compound  space group  system  functional  remark  result
diamond cubic silicon  -  carbon interstitial defect (C$_\text{i}$), charge 0, atom: C with 3 Si at 1.73 to 1.81 Å, part of the defect  PBEsol ΔSCF on r2SCAN geometries  such values missed their lab check; one k-point can split like atoms by about 0.3 eV; r2SCAN's shift here is over 100% off that measured for like bonds  core-level C 1s binding-energy shift (relative to C on Si's site at charge 0) -2.27 eV
reaction Ru(dmpd)* + O* → Ru(CH3C(CH)CHC(CH2)CH3)* + OH* on Ru(0001)  -  dmpd: 2,4-dimethylpentadienyl  rev-vdW-DF2  this method puts whole depositions too far uphill  reaction energy (each species adsorbed separately) 0.37 eV
beta-Si3N4  P63/m  B on Si's site next to interstitial O, charge -1, atom: O with 1 N at 1.52 Å and 1 Si at 1.77 Å, part of the defect  HSE06 ΔSCF on r2SCAN geometries  such values missed their lab check  core-level O 1s binding-energy shift (relative to O on N's site at charge +1) -3.18 eV
gaseous Ti(CH2SiMe3)Cl3  -  name: trichloro(trimethylsilylmethyl)titanium  binary-encounter-Bethe (BEB) theory on Hartree-Fock orbitals with an ωB97M-V threshold  not checked against measurements; Hartree-Fock's electronic state may differ from DFT's  peak total electron-impact ionization cross section 25.7 Å²; electron energy at the peak of the ionization cross section 73 eV
molybdenum  No. 229  oxygen atoms inserted at random interstitial positions, N$_{defects}$/N$_{sites}$ = 3.0/100  PBEsol  -  typical distance from O to the nearest O 4.76 Å; typical distance from O to the nearest Mo 1.96 Å; typical distance from Mo to the nearest Mo 2.67 Å
reaction of H$_{3}$O⁺(aq) with the low-k SiOCH model cluster Si(OSiH$_{3}$)(OH)$_{2}$-CH$_{3}$ that hydrolyzes the Si–C bond  -  explicit solvation by 3 extra waters, 1 molar etchant, dissociative channel  DLPNO-CCSD(T)/CBS//B3LYP-D4 plus ωB97M-V/SMD solvation  this method missed its lab check; the change with temperature is unreliable; probably too high, as the hydronium must stay beside the bond  log10 of the Eyring rate per bond in s⁻¹ (80 °C, 1 mol/L of etchant) -16.1; log10 of the Eyring rate per bond in s⁻¹ (160 °C, 1 mol/L of etchant) -12.6
a-InGaZnO (In:Ga:Zn = 1:3:2)  -  O atom (neighbours Ga at 1.83 Å (which has 3 O), Ga at 1.86 Å (4 O), Zn at 1.94 Å (4 O); 3.04 Å from the defect) at an O vacancy (charge +1; the missing O was bonded to 3 Ga; nearest metals Ga at 1.9 Å, Ga at 1.9 Å, Ga at 2.1 Å, Ga at 3.5 Å and Ga at 3.6 Å)  HSE06 on r2SCAN geometries  a learned potential made the glass; this form is never the stable one in HSE06  net s spin on the atom (in its PAW sphere) 0.007 electrons; net p spin on the atom (in its PAW sphere) 0.049 electrons
low-density amorphous InGaZnO$_{4}$ (4.75 g/cm³)  -  O atom (bonded to 2 In and 1 Ga; 3.87 Å from the defect) at an O vacancy holding two H (charge +2; as one H on metal and a hydroxyl; the missing O was bonded to 1 Ga and 2 Zn; nearest metals Ga at 1.8 Å, Zn at 2.5 Å, Zn at 2.8 Å, In at 3.1 Å and Ga at 3.7 Å)  HSE06 on r2SCAN geometries  such values missed their lab check; a learned potential made the glass  quadrupole coupling C_Q of ¹⁷O -4.52 MHz
sinoite (disilicon dinitride oxide)  -  aluminum on the silicon site (Al$_\text{Si}$), charge -1, atom: O with 1 Si at 1.58 Å and 1 Al at 1.72 Å, 1.7 Å from the defect  r²SCAN  -  Bader charge of O (ground state) -1.63 e; change in the Bader charge of O (from the perfect crystal) 0.01 e
ZB AlN containing 16.7% gallium (cation basis)  -  fully relaxed Al$_{40}$Ga$_{8}$N$_{48}$ supercell, one special quasi-random structure  r2SCAN+rVV10  not checked against measurements  energy relative to the wurtzite phase 38.2 meV per formula unit
single gas-phase pair of neutral H and He atoms  -  lowest-lying state found, measured from the free-atom dissociation limit  scalar-relativistic Hartree-Fock  not checked against measurements  interaction energy (1.2 Å apart) 1.271 eV; interaction energy (1.3 Å apart) 0.957 eV; interaction energy (1.4 Å apart) 0.717 eV; interaction energy (1.5 Å apart) 0.533 eV; interaction energy (1.6 Å apart) 0.395 eV; interaction energy (1.8 Å apart) 0.214 eV
SiO$_{2}$ glass  -  one H2 molecule, most favorable site in one cell, center to nearest glass atom 3.04 Å before insertion, shortest contact after insertion 2.75 Å for H–O  r2SCAN on r2SCAN+rVV10 geometries  not checked against measurements; a learned potential made the glass  solution energy (from the free gas, negative if bound) -0.05 eV
product complex for the gas-phase ligand-exchange reaction HfF4 + AlCl3 → HfClF3 + AlCl2F  -  singlet state  PBE0-D3(BJ)//ωB97X-D3(BJ)  not checked against measurements  enthalpy at 298 K relative to the separated reactants -143.9 kJ/mol
SiH2Cl adsorbed on Si-terminated CoSi2(111) precovered with 16.1 Si per nm²  -  1.12 nm² cell  RPBE//rev-vdW-DF2  the same calculation in rev-vdW-DF2 missed its lab check on clean surfaces  formation energy (against SiH4(g), HCl(g) and H2(g)) -0.95 eV; change in adsorption energy from the clean surface (positive if weaker) 0.14 eV
GeH(GeH$_{3}$)$_{2}$-SiH$_{3}$ dissolved in water  -  pre-attack state, target bond denoted by the dash  ωB97M-V/SMD//B3LYP-D4  -  Ge-Si Wiberg bond order (bond to the leaving group) 1; intrinsic atomic orbital charge on the central Ge -0.03 e; intrinsic atomic orbital charge on the leaving Si 0.44 e; HOMO energy -9.323 eV; LUMO energy (may be a diffuse state) 1.135 eV
gas-phase electron-impact dissociative ionization e + Co(CO)$_{2}$(NO)(PH$_{3}$) → Co(CO)(NO)(PH$_{3}$)⁺ + CO + 2e  -  -  ωB97M-V//ωB97X-D3(BJ)  not checked against measurements; far from the other functionals; spin-contaminated  thermochemical threshold energy at 0 K 7.92 eV
amorphous In-Ga-O with In:Ga = 1:1  -  In atom (bonded to 6 O; 3.45 Å from the defect) at interstitial H (charge +1; as a hydroxyl; nearest metals In at 2.6 Å, Ga at 2.8 Å, In at 2.8 Å, Ga at 3.0 Å and Ga at 3.0 Å)  r²SCAN  not checked against measurements; a learned potential made the glass; without the cell's charged background, about 0.2 eV higher per unit of positive charge; with the core hole its sign may differ  initial-state In 1s binding-energy shift (relative to its element's mean in the defect-free film) -0.27 eV; initial-state In 1s binding-energy shift (relative to the same atom without the defect) 0.15 eV
O_i in an m-HfO$_{2}$(010) stack with W(110) electrodes on both sides  -  located in the electrode at a distance of 2.5 Å from interface #1, areal concentration 9.4×10¹³ cm⁻²  LAK  one site in one model; only its sign was checked against measurements  shift of the electron barrier (positive if the effective work function rises) 0.06 eV
amorphous In-Ga-Zn oxide (In:Ga:Zn = 5:1:3)  -  O atom (bonded to 2 In and 2 Zn; to 1 In and 2 Zn without the defect; 3.79 Å from the defect) at an O vacancy (charge 0; the missing O was bonded to 4 In; nearest metals In at 1.7 Å, In at 1.9 Å, In at 2.1 Å, In at 2.6 Å and Zn at 3.2 Å)  r²SCAN  such values missed their lab check; a learned potential made the glass; it may ionize in a larger cell  quadrupole coupling C_Q of ¹⁷O -1.60 MHz; field-gradient asymmetry η 0.40
Sc-substituted polar orthorhombic Hf$_{0.25}$Zr$_{0.75}$O$_{2}$ with Sc on 6.25% of cation sites and 1.56% of the O sites vacant to compensate it  -  fully relaxed Zr$_{23}$Hf$_{7}$Sc$_{2}$O$_{63}$ supercell, one special quasi-random structure  PBEsol  not checked against measurements  lattice constant a 5.241 Å; lattice constant b 5.042 Å; lattice constant c 5.074 Å
substitutional aluminum at the Zr site in the 180° polarization domain wall lying on (010) in Pca2_1 ZrO$_{2}$  -  tetragonal mode in antiphase across the wall, in-register polar layers (Pbca-like), -1 charge state, defect position (0, 0, 0) in nonpolar parent cell units, one defect every 54 Å² of wall  r2SCAN+rVV10  -  shortest bond of Al (at its best place at the wall) 1.84 Å; Bader charge of Al (at its best place at the wall) 2.59 e; shortest bond of Al (in its preferred domain) 1.90 Å; Bader charge of Al (in its preferred domain) 2.60 e
silicon carbide  No. 186  glide on (0001) with slip vector 1/3[$\bar{1}$100], 4H polytype, glide set, p = 10×10²⁰ cm⁻³ (free holes)  LDA on r2SCAN geometries  not checked against measurements  unstable stacking fault energy (relaxed only along the normal) 2605 mJ/m²; fault energy after the whole slip (relaxed only along the normal) 15.9 mJ/m²
gaseous Pt(PF3)  -  name: (trifluorophosphine)platinum  binary-encounter-Bethe (BEB) theory on Hartree-Fock orbitals with an ωB97M-V threshold  not checked against measurements; its ionization threshold is unsure; Hartree-Fock's electronic state may differ from DFT's  electron-impact ionization rate coefficient (Maxwellian electrons, kT = 2 eV) 3.8e-16 m³/s; electron-impact ionization rate coefficient (Maxwellian electrons, kT = 3 eV) 2.7e-15 m³/s; electron-impact ionization rate coefficient (Maxwellian electrons, kT = 5 eV) 1.6e-14 m³/s; electron-impact ionization rate coefficient (Maxwellian electrons, kT = 10 eV) 7.6e-14 m³/s
rutile SnO2  P42/mnm  vacancy of Sn, charge -1, spin 1/2, about C1 symmetry, nucleus: O with 1 O at 1.31 Å and 2 Sn at 2.25 to 2.26 Å, 1.31 Å from the atom with the most spin  r2SCAN on HSE06 geometries  the state is in doubt  quadrupole coupling eQVzz/h of ¹⁷O -13.7 MHz; net spin on the atom (in its Voronoi cell) 0.339 electrons